Simulation summary

Formula & Case & Method & Remark & Result \\
\hline
InGaZnO₄ in the amorphous state & Ga atom (bonded to 4 O; 3.94 Å from the defect) at an O vacancy with one H 2.3 Å away (charge -1; as H on metal; the missing O was bonded to 3 In and 1 Ga; the metals nearest to the vacant site are In at 1.9 Å, In at 1.9 Å, Ga at 2.1 Å, In at 2.6 Å and Ga at 3.6 Å) & LAK on r²SCAN geometries & such values missed their lab check; a learned potential made the glass; it may ionize in a larger cell; metals trap two of the electrons, and in HSE06 such forms are almost never as stable as charge +1 & ⁷¹Ga quadrupole coupling constant (C_Q) -15.7 MHz \\
amorphous InGaZnO_x (In/Ga/Zn molar ratio 2/1/3) & Ga atom (bonded to 4 O; 2.90 Å from the defect) at an O vacancy holding two H (charge +2; as one H on metal and a hydroxyl; the missing O was bonded to 3 In and 1 Zn; nearest metals In at 2.1 Å, In at 2.1 Å, Zn at 2.5 Å, In at 2.6 Å and Zn at 3.2 Å) & HSE06 on r²SCAN geometries & such values missed their lab check; a learned potential made the glass & ⁷¹Ga quadrupole coupling constant (C_Q) 16.6 MHz \\
amorphous In-Ga-Zn oxide (In:Ga:Zn = 1:1:2) & Ga atom (bonded to 4 O at 1.81 to 1.87 Å), defect-free, quenched sample 8 & r²SCAN with semicore states & such values missed their lab check; a learned potential made the glass & ⁷¹Ga quadrupole coupling constant (C_Q) 17.1 MHz \\
non-crystalline In-Ga oxide of metal composition In:Ga = 1:2 & Ga atom (bonded to 4 O; 2.76 Å from the defect) at an O vacancy (charge +2; the missing O was bonded to 2 Ga; nearest metals Ga at 1.9 Å, Ga at 2.7 Å, Ga at 2.8 Å, In at 2.8 Å and Ga at 3.1 Å) & r²SCAN & such values missed their lab check; a learned potential made the glass & ⁷¹Ga quadrupole coupling constant (C_Q) 25.8 MHz; η (EFG) 0.06 \\